DFT results

cubic Li3Cu12Si4 [I-43d] by r2SCAN meta-GGA → √⟨v_F²⟩ 5.38 10⁵ m/s, unscreened plasma frequency along a 3.78 eV, ωp (E ∥ b) 3.78 eV, c-axis plasma frequency 3.78 eV
trigonal TiAg2 [P-3m1] by r2SCAN meta-GGA → √⟨v_F²⟩ 4.24 10⁵ m/s, unscreened plasma frequency along a 5.67 eV, ωp (E ∥ b) 5.67 eV, c-axis plasma frequency 3.27 eV
rhombohedral Tl2MgNiAl14F48 [R3m] by HSE06 hybrid DFT → calculated band gap 6.7 eV
(NH4)2SiF6 [Fm-3m] by r2SCAN, with a whole hole → full-core-hole (FCH) N 1s photoabsorption cross section at the lowest-energy peak 8.240 Mb, N K-edge first-peak energy with a full core hole 406.6 eV, first-inflection energy of the nitrogen K absorption edge with a full 1s core hole 406.1 eV, position of the nitrogen K-edge absorption maximum in the full core-hole (FCH) approximation 406.6 eV